Task: estimate the r²SCAN+rVV10 result for K2PdCl4 [No. 123].
Answer: magnetic moment 0.00 μB/atom

Q: What does GGA-PBE give for BaTh2N3 [P-3m1]?
A: The magnetic moment is 0.00 μB/atom.

Task: estimate the r²SCAN+rVV10 result for ZrTiTe6 [No. 6].
Answer: magnetic moment 0.00 μB/atom

Q: What does HSE06+D3 give for Al2TeSe [P-3m1]?
A: The magnetic moment is 0.00 μB/atom.

Experimentally, Ho0.5Pr0.5Al2 (alloy) has a saturation moment per atom of 1.13 μB (4.2 K).
Task: estimate the r²SCAN result for PrHoAl4 [P6/mmm] (remark: 4f moments left out).
Answer: magnetic moment 0.00 μB/atom

Task: estimate the r²SCAN result for CaY2Cu3Si3 [No. 38].
Answer: magnetic moment 0.00 μB/atom

Task: estimate the r²SCAN result for Co2ZrGe [No. 225].
Answer: magnetic moment 0.50 μB/atom

Task: estimate the GGA-PBEsol result for Ti4Ga2C3 [R-3m].
Answer: magnetic moment 0.00 μB/atom

Q: What does GGA-PBE give for La2Ir3Al [No. 166]?
A: The magnetic moment is 0.00 μB/atom.

Q: What does r²SCAN give for Li4BrCl3 [No. 215]?
A: The magnetic moment is 0.00 μB/atom.

Task: estimate the r²SCAN result for orthorhombic perovskite BaCeO3 [No. 62].
Answer: magnetic moment 0.00 μB/atom

Task: estimate the r²SCAN+rVV10 result for IrTlGe [No. 129].
Answer: magnetic moment 0.00 μB/atom